Within r2SCAN+rVV10, niobium indium antimonide (NbIn31Sb32) (P-43m, No. 215) is found to have a G of 22 GPa and a Young's modulus of 57 GPa. Within DFT (r2SCAN), the Sc-Cu-Al compound ScCuAl (Amm2, No. 38) is found to have a G of 67 GPa and a Young's modulus of 167 GPa. chromium monouranate (Pbcn, No. 60) was studied in r2SCAN+U, where its G equals 74 GPa and its Young's modulus equals 196 GPa. Within DFT (r2SCAN), cerium yttrium oxide (Ce6YO12) (R-3, No. 148) is found to have a G of 64 GPa and a Young's modulus of 167 GPa. Within DFT (r2SCAN), rocksalt lanthanum monophosphide (Fm-3m, No. 225) is found to have a G of 48 GPa and a Young's modulus of 118 GPa. hafnium beryllium boride (HfBeB4) (Cmmm, No. 65) was studied in r2SCAN+rVV10, where its G equals 162 GPa and its Young's modulus equals 394 GPa. Fe12CoGe3 (Pm-3m) was studied in DFT (r2SCAN), where its G equals 31 GPa and its Young's modulus equals 89 GPa. Within r2SCAN+U, GeV2O6 (P-1, No. 2) is found to have a G of 70 GPa and a Young's modulus of 182 GPa.